crystal	space group	system	theory	remark	result
AgZrO5As	C2/c	(110) facet, outermost layer Ag (out of AgAs), subsurface O, As (out of AgAs) and O	r2SCAN	-	isotropic part of the surface stress tensor (positive for tension) 1.4 N/m
Ga4HgAs4Se	R3m	F_Se defect	r²SCAN+rVV10 with HSE06 band edges	-	ε(+/−) − Ev 0.57 eV; Ec − ε(+/−) 0.42 eV
wurtzite AlN	P63mc	Li on Al's site next to Y on Al's site	PBE0	the host may rearrange around Li_Al–Y_Al(+1)	association energy ((Li_Al–Y_Al)⁺ formed from Li_Al⁺ + Y_Al⁰, energy released on pairing) 0.98 eV
rutile SnO2	-	Al_i defect	r²SCAN with HSE06 band edges	further charges may be stable	ε(3+/2+) − Ev 2.62 eV; Ec − ε(3+/2+) 0.22 eV; Ec − ε(2+/+) 0.10 eV; Ec − ε(+/0) 0.02 eV